crystal  symmetry  functional  absorption cross section per unit volume of a small sphere in water from 400 to 700 nm [μm²/μm³]  absorption cross section per unit volume of a small sphere in water from 700 to 1350 nm [μm²/μm³]
orthorhombic Sn2Se2S  Immm, no. 71  r2SCAN+rVV10  12  8.3